Computed values

Boltzmann equation in r2SCAN predicts that ScInTe₂ in R3̄m has a proportion of κ_L due to wave-like phonon tunnelling at 300 K (Boltzmann equation, r2SCAN) of 10.20 % and a r2SCAN Boltzmann-equation mean phonon linewidth relative to frequency at 300 K of 5.43 %.